Q: What does r²SCAN give for Al2B2Fe in P4/mbm?
A: The D(E) averaged from about 0.4 eV below to about 0.4 eV above E_F is 0.321 states/eV per atom, the spin polarization near the Fermi level is 4.50 % and the largest on-site spin moment is 0.498 μB.

Q: What does PBEsol give for a neutral Sn antisite on the Pd site (site 2 of 5) in NbPd12Sn3 in P4/mmm (32-site supercell)?
A: The D(E) averaged from about 0.4 eV below to about 0.4 eV above E_F is 0.479 states/eV per atom.

Task: estimate the r²SCAN+D3(BJ) result for PtS4Se2Ta2 in C2/m.
Answer: D(E) averaged from about 0.4 eV below to about 0.4 eV above E_F 0.138 states/eV per atom, Voigt–Reuss–Hill shear modulus 26.35 GPa, VRH Young's modulus 66.64 GPa and Poisson's ratio (Voigt–Reuss–Hill average) 0.264

Q: What does PBEsol give for TaNbN2 in P3m1?
A: The D(E) averaged from about 0.4 eV below to about 0.4 eV above E_F is 0.202 states/eV per atom, the Voigt–Reuss–Hill shear modulus is 221.3 GPa, the VRH Young's modulus is 549.1 GPa, the elastic stiffness constant C11 is 650.9 GPa, the elastic stiffness constant C12 is 230.5 GPa and the elastic stiffness constant C13 is 184.9 GPa.

Task: estimate the r²SCAN result for HfMg3Ni8 in Cm.
Answer: D(E) averaged from about 0.4 eV below to about 0.4 eV above E_F 0.841 states/eV per atom

Task: estimate the r²SCAN result for a Pt dopant on a Co site in Al2CoLaMg in P4/mmm (substituted fraction x = 1/8).
Answer: D(E) averaged from about 0.4 eV below to about 0.4 eV above E_F 0.396 states/eV per atom

Q: What does PBEsol give for AgCu3Hf3In4Mg4Zr in R3m (remark: doubtful)?
A: The D(E) averaged from about 0.4 eV below to about 0.4 eV above E_F is 0.449 states/eV per atom.

Task: estimate the r²SCAN+D3(BJ)-ATM result for a Sn dopant on an Al site (next to 6 Al and 6 Cu) in Al4Cu3 in R-3m (2.78% Sn-doped).
Answer: D(E) averaged from about 0.4 eV below to about 0.4 eV above E_F 0.302 states/eV per atom